DFT results

| compound | space group | system | theory | remark | E_form [eV] |
|---|---|---|---|---|---|
| CdSSe4Zn4 | No. 119 | neutral sulfur interstitial, 30-atom cell, from the pure elements | HSE06 | doubtful: it includes the strain energy of another functional's geometry | 1.7 |
| Au6MgZn5 | No. 12 | neutral vacant zinc site (site 1 of 3), 24-atom cell, from the pure elements | BEEF-vdW | doubtful: it includes the strain energy of another functional's geometry | 0.1 |
| AgGaLa4 | No. 124 | neutral vacant lanthanum site, 24-atom cell, from the pure elements | SevenNet-0 (machine-learned potential) | doubtful: it relaxed to a cell whose proportions differ from the given one's by over 8% | 1.0 |
| AgPt2Sn4 | No. 166 | neutral platinum-on-tin antisite defect (6-fold site), 28-atom cell, from the pure elements | SevenNet-0 (machine-learned potential) | - | 0.8 |
| AuK5O2Te | No. 123 | neutral vacant potassium site (10-fold site), 36-atom cell, from the pure elements | optB86b-vdW | doubtful: it includes the strain energy of another functional's geometry | 2.4 |
| AgCuScY | No. 99 | neutral vacant scandium site, 32-atom cell, from the pure elements | LDA | doubtful: it includes the strain energy of another functional's geometry | 1.6 |
| Pd12InSb3 | P4/mmm | neutral Pd-on-Sb antisite (site 2 of 2), 32-atom cell, from the pure elements | GAM | doubtful: it includes the strain energy of another functional's geometry | 1.6 |
| B2Bi2Rh6Sn3 | No. 189 | neutral vacant bismuth site, 26-atom cell, from the pure elements | BEEF-vdW | doubtful: it includes the strain energy of another functional's geometry | 1.5 |